First-principles data

1. LiNbO3-type ZnGeO3 in R3c, (10-17) surface: r²SCAN surface formation energy 1.3 J m-2
2. CaPd2B in P6222, No. 180, (11-21)-oriented surface: r²SCAN surface formation energy 1.3 J m-2
3. Sr2BiVO6 in Cmc21, No. 36, (010)-oriented surface: r²SCAN surface formation energy 0.6 J m-2
4. HfIr in Cmcm, No. 63, (111)-oriented surface: r²SCAN surface formation energy 2.1 J m-2
5. Ti2BN in P-3m1, (0001) surface: r²SCAN surface formation energy 2.1 J m-2
6. Hf2SbN in P63/mmc, No. 194, (10-13)-oriented surface: r²SCAN surface formation energy 1.1 J m-2
7. BiCuBr4 in P-1, No. 2, (1-10)-oriented surface: r²SCAN surface formation energy 0.1 J m-2
8. Mg15BeO16 in R3m, No. 160, (10-14)-oriented surface: r²SCAN surface formation energy 1.0 J m-2
9. baddeleyite (ZrO2), (110)-oriented surface: r²SCAN surface formation energy 1.5 J m-2 [measured: ZrO2 (monoclinic, P21/c): mean surface energy = 1.9 J/m² (surface enthalpy, derived from calorimetric data)]
10. TaNb11Si11B in Imm2, No. 44, (001)-oriented surface: r²SCAN surface formation energy 1.8 J m-2
11. Li7CuHf4O12 in P2, (131) surface: r²SCAN surface formation energy 0.9 J m-2
12. MnPtCd in Imm2, No. 44, (015)-oriented surface: r²SCAN surface formation energy 1.2 J m-2